r2SCAN with semicore states predicts that an O atom (bonded to 3 In and 1 Zn at 1.87 to 2.23 Å) in amorphous phase of InGaZnO4 (270 K/ps quench) (quenched, defect-free, sample ID 2) (remark: such values missed their lab check; a learned potential made the glass) has a ¹⁷O quadrupolar coupling constant C_Q of 2.04 MHz.